First-principles data

r²SCAN+rVV10 predicts that a surface Co atom (bonded to 7 Si, and to Cl of the adsorbate; 0.5 Å below the adsorbate-free surface's top heavy atom; one of 2 alike) beside intact adsorbed SnCl4 on (111)-oriented CoSi₂ with a bare surface ending in the atomic planes Si, Co, Si (coverage 0.91 per nm²) (remark: partly dissociated, with a bond stretched by over 18%; at best metastable, as a reacted form is lower) has a shortest Co–Si bond length of 2.26 Å, a longest Co–Si bond length of 2.37 Å and a surface–adsorbate Co–Cl bond length of 2.47 Å.